H atom in an interstitial position near the boundary between orthorhombic HfO2(100) and amorphous SiO2, 0.7 Å into the amorphous SiO2 from interface 1, bonded to 1 O at charge +1, bonded to 1 Si at charge -1; HISS (remark: one site in one model; one charge is only metastable; the same calculation in HSE06 missed its lab check); transition level above valence band of orthorhombic HfO2 (+1/0) 8.01 eV